1. dicesium hexachloroplutonate (Cs₂PuCl₆) in P3̄m1: HISS largest spin moment on one atom 3.934 μB
2. MnO₄Sr₂ in I4/mmm, +2.4% (100) biaxial strain: HSE06 (remark: not the ground state) largest spin moment on one atom 2.668 μB, energy relative to the unstrained cell 12.33 meV/atom, mean in-plane stress, positive in tension 6.128 GPa [measured: unstrained MnO4Sr2 (K2NiF4 type, I4/mmm): ordered moment 2.42 μB (for Mn, along c, neutron diffraction)]
3. CrF₆Sb in R3̄, strained +4.5% in shear between [11̄00] and [0001]: r2SCAN (remark: doubtful: it relaxed to a cell whose proportions differ from the given one's by over 8%) largest spin moment on one atom 2.557 μB, energy relative to the unstrained cell 3.642 meV/atom, shear stress 1.818 GPa
4. cubic MnZrF6 in Fm-3m: HSE06 largest spin moment on one atom 4.489 μB